* BaGeO3 (Amm2): TASK mean electron mass 0.29 electron masses
* NaCl-type RbBr, -3% uniaxial strain parallel to [001]: DFT-LDA mean electron mass 0.35 electron masses
* MnCdTe$_{2}$ (Cm), -1.5% uniaxial strain parallel to [100]: DFT (PBE) mean electron mass 0.16 electron masses
* B$_{3}$P$_{2}$As (Cm): DFT-LDA mean electron mass 0.33 electron masses
* 4H-ZnS (P63mc), +1.5% biaxial strain in the (0001) plane: r2SCAN meta-GGA mean electron mass 0.19 electron masses [experiment: unstrained ZnS (hexagonal (C6v)): electron mass = 0.28 m_e (single crystal)]
* Bi$_{2}$Mg$_{2}$Ca (P$\bar{3}$m1), +3% axial strain along [0001] at fixed cross-section: r2SCAN meta-GGA mean electron mass 0.07 electron masses
* Sn$_{3}$GeO$_{8}$ (C2/m): MS2 mean electron mass 0.19 electron masses
* SnHf$_{2}$O$_{6}$ (P$\bar{3}$m1): DFT (PBE) mean electron mass 0.60 electron masses